{"formula": "reaction Rh(C2H4)2(Cp)* → Rh(C2H4)(Cp)* + C2H4* on Rh(111) precovered with 10.2 O per nm²", "case": "A = 1.57 nm²", "xc": "harmonic transition-state theory on rev-vdW-DF2", "remark": "this method missed its lab check on clean surfaces' barriers; any barrier to entering the layer is left out; may be too fast, as any rise to the separated fragments isn't counted", "log10 of the reaction probability per collision from the gas (300 °C, if the layer doesn't block it)": 0.0}
{"formula": "the reaction RuO4* → RuO3* + O* on Ru(0001) precovered with 7.9 H per nm²", "case": "1.02 nm² cell", "xc": "harmonic transition-state theory on RPBE//rev-vdW-DF2", "remark": "no saddle, as the path falls straight to the products; may be too fast, as any rise to the separated fragments isn't counted", "log10 of the reaction probability per collision from the gas (300 °C, if the layer doesn't block it)": 0.0}
{"formula": "the reaction Ir(acac)3* → Ir(acac)2* + acac* on Ir(111) precovered with 5.0 O per nm²", "case": "1.61 nm² cell, acac: acetylacetonate", "xc": "harmonic transition-state theory on rev-vdW-DF2", "remark": "this method missed its lab check on clean surfaces' barriers; any barrier to entering the layer is left out; DFT didn't follow the whole path; may be too fast, as any rise to the separated fragments isn't counted", "log10 of the reaction probability per collision from the gas (300 °C, if the layer doesn't block it)": -5.0}
{"formula": "N2H4(ads) → 2 NH2(ads) on Mo(110) with 8.0 preadsorbed O atoms per nm²", "case": "A = 1.12 nm²", "xc": "harmonic transition-state theory on r2SCAN+rVV10//rev-vdW-DF2", "remark": "the same calculation in rev-vdW-DF2 missed its lab check on clean surfaces' barriers; any barrier to entering the layer is left out", "log10 of the reaction probability per collision from the gas (300 °C, if the layer doesn't block it)": 0.0}
{"formula": "the reaction SiH4* → SiH3* + H* on Si-terminated tetragonal MoSi2(112) precovered with 16.9 Si per nm²", "case": "1.24 nm² cell", "xc": "harmonic transition-state theory on r2SCAN+rVV10//rev-vdW-DF2", "remark": "the same calculation in rev-vdW-DF2 missed its lab check on clean surfaces' barriers; the layer has a lower arrangement that the search missed; the surface itself rearranges; counts from the reactant's rearranged layer", "log10 of the reaction probability per collision from the gas (300 °C)": -3.2}
{"formula": "reaction Cu(acac)2* → Cu(acac)* + acac* on Al-terminated θ-CuAl2(001) precovered with 1.1 acac per nm²", "case": "1.83 nm² cell, acac: acetylacetonate", "xc": "harmonic transition-state theory on optB88-vdW//rev-vdW-DF2", "remark": "the same calculation in rev-vdW-DF2 missed its lab check on clean surfaces' barriers; the barrier may be far too high, as the path may not begin at the reactant's lowest pose; the surface itself rearranges; may be too fast, as any rise to the separated fragments isn't counted", "log10 of the reaction probability per collision from the gas (300 °C, if the layer doesn't block it)": 0.0}
{"formula": "reaction Ti(C6H6)2* → Ti(cyclo[CCHCHCHCHCH])(C6H6)* + H* on Si-terminated C54-TiSi2(111) precovered with 15.4 Si per nm²", "case": "A = 1.82 nm²", "xc": "harmonic transition-state theory on rev-vdW-DF2", "remark": "this method missed its lab check on clean surfaces' barriers; the barrier may be too high, as the path starts above the reactants' lowest state; the layer is metastable; the barrier may be too low, as DFT didn't follow the whole path", "log10 of the reaction probability per collision from the gas (300 °C)": -0.1}